DFT (r2SCAN) run on tetragonal HfSiS₄ [#141] finished: electron band mass = 0.37 m0
hybrid DFT (HSE06) run on triclinic Ag₄Sn₂SeS₃Te₂ [#1] finished: electron band mass = 0.13 m0
DFT-PBEsol run on ZnSnO3 [Amm2] finished: electron band mass = 0.23 m0
r2SCAN+D3(BJ) run on tetragonal LuBi₃O₄Br₄ [#107] finished: electron band mass = 0.31 m0
DFT (LDA) run on rhombohedral Zn₄HgTe₅ [#160] finished: electron band mass = 0.06 m0
DFT-PBEsol run on trigonal Mg₅HgS₂Te₄ [#156] finished: electron band mass = 0.13 m0
HISS run on orthorhombic Pb₃HgSeTe₃ [#38] finished: electron band mass = 0.22 m0
DFT (r2SCAN) run on monoclinic SnTaNbS₅O [#8] (remark: doubtful: the gap is so narrow that the bands may be inverted) finished: electron band mass = 1.21 m0
r2SCAN+rVV10 run on orthorhombic Zr₃Mn₃Co₃SiGe₂ [#44] (remark: doubtful) finished: electron band mass = 1.45 m0
DFT-PBEsol run on orthorhombic Ga₅AlN₆ [#65] finished: electron band mass = 0.23 m0
DFT-PBEsol run on rhombohedral CaY₂SnO₆ [#146] finished: electron band mass = 0.48 m0
DFT (r2SCAN) run on orthorhombic MgZn₅Se₆ [#25] finished: electron band mass = 0.14 m0
r2SCAN-L run on rhombohedral H₆S₂IBr [#160] (remark: doubtful) finished: electron band mass = 0.75 m0
DFT (r2SCAN) run on tetragonal LiK₂AgO₂ [#139] finished: electron band mass = 1.11 m0
PBEsol+D3 run on KMgAsCl6 [P312] finished: electron band mass = 1.17 m0
SCAN+rVV10 run on tetragonal Cs₂TeI₄ [#139] finished: electron band mass = 0.51 m0
hybrid DFT (HSE06) run on tetragonal Cs₂MgSnTe₄ [#121] finished: electron band mass = 0.49 m0
DFT (r2SCAN) run on Ge5Si7 [P3m1] finished: electron band mass = 0.27 m0
DFT-PBEsol run on cubic Zn₂SiS₄ [#227] finished: electron band mass = 0.17 m0
DFT (r2SCAN) run on trigonal Sn₃GeS₂Se₆ [#156] finished: electron band mass = 0.48 m0
r2SCAN-L run on monoclinic MgZn₄Se₃Te₂ [#8] finished: electron band mass = 0.14 m0
WC run on tetragonal RbMgH₂F [#123] finished: electron band mass = 0.37 m0
DFT (r2SCAN) run on TiSiO4 [I-4m2] (remark: doubtful) finished: electron band mass = 1.14 m0
HISS+SOC run on In2GaAlSb2As2 [P1] finished: electron band mass = 0.07 m0
DFT-PBEsol run on tetragonal Cd₅S₂SeTe₂ [#119] finished: electron band mass = 0.06 m0
AK13 run on Zn7S4Se3 [R3m] finished: electron band mass = 0.27 m0
DFT (r2SCAN) run on monoclinic Cs₂Rb₃H₅ [#12] (remark: doubtful) finished: electron band mass = 0.54 m0
DFT (LDA) run on cubic Cs₂SrHgCl₆ [#225] finished: electron band mass = 0.39 m0
DFT (LDA) run on MgCd3SeTe3 [Pm] finished: electron band mass = 0.06 m0
DFT (r2SCAN) run on tetragonal ScGa₄N₅ [#119] finished: electron band mass = 0.22 m0
WC run on rhombohedral Cs₃Li₃As₂ [#166] finished: electron band mass = 0.19 m0
AM05 run on wurtz-stannite Ag₂CdSiS₄ finished: electron band mass = 0.19 m0